When Pt2Cu3Al3 in P-62m (on the lattice of Ni2Cu3Al3) is calculated with PBEsol, the density of states within about 0.2 eV of the Fermi level is 0.252 states/eV per atom.
When Y4HfRu in P4/mmm is calculated with LDA, the density of states within about 0.2 eV of the Fermi level is 1.183 states/eV per atom.